First-principles data

crystal  space group  system  theory  remark  E_f [eV]
CsCuZrSe3  Cmcm, No. 63  neutral zirconium on the copper site, relative to the pure elements, supercell of 36 atoms  GGA-PBEsol  -  -0.36
YbCoIn5  P4/mmm, No. 123  neutral cobalt interstitial, relative to the pure elements, supercell of 28 atoms  r²SCAN  -  1.28
ordered In0.5Ga0.5Se0.25Te0.75  P3m1, No. 156  neutral indium on the gallium site (next to 1 In and 3 Se), relative to the pure elements, supercell of 32 atoms  PET-OMat-S+D3(BJ) (machine-learned potential)  -  -0.16
KB2SbO6  R-3, No. 148  neutral interstitial copper, relative to the pure elements, supercell of 40 atoms  HSE  doubtful: it includes the strain energy of another functional's geometry  3.69
Ti5Te8  C2/m, No. 12  neutral interstitial carbon, 26-atom simulation cell, Te-rich chemical potentials  optB86b-vdW  doubtful: it includes the strain energy of another functional's geometry  1.75
SnSi2Ge3  Pm, No. 6  neutral interstitial oxygen, relative to the pure elements, supercell of 24 atoms  GGA-PBEsol  -  -2.34
ordered Sc0.375Ga0.375Al0.25N  Cmm2, No. 35  neutral gallium vacancy (site 2 of 2), relative to the pure elements, supercell of 32 atoms  r²SCAN  doubtful  7.10
In6P2As3Sb  P2/m  neutral P vacancy, 24-atom cell, from the pure elements  WC  doubtful: it includes the strain energy of another functional's geometry  0.14